HSE06@PBE predicts that Ta2O5 in Cmmm, No. 65 ([001] axis strained uniaxially by +4.5%) has a computed band gap of 3.73 eV. In experiments on unstrained Ta2O5 (phase not stated), the band gap is 3.9 eV.

DFT (LDA) predicts that TaSSe in P-6m2 has a computed band gap of 0.00 eV. When TaSSe (phase not stated) is measured, the band gap is 0 eV (a metal, no gap).

vdW-DF-C09 gives V3NbTa2N6 in P-6, No. 174 (+3% biaxial strain in (0001), no Poisson relaxation) a computed band gap of 0.00 eV.

MS2 predicts that antifluorite Li2Te has a computed band gap of 2.85 eV.